Simulation summary

| crystal | space group | theory | Reuss bulk modulus at 300 K by a learned potential [GPa] |
|---|---|---|---|
| Th4Pa3Ru3 | No. 186 | PET-OMat, Reuss's bound at 300 K, on a structure that the potential relaxed and DFT didn't | 69.3 |
| TiP2 (titanium diphosphide) | No. 62 | a learned potential, Reuss's bound at 300 K, on a structure that the potential relaxed and DFT didn't | 131.5 |
| GeTa4O12 | I-4 | PET-OMAD, Reuss's bound at 300 K (on a structure that the potential relaxed and DFT didn't) | 138 |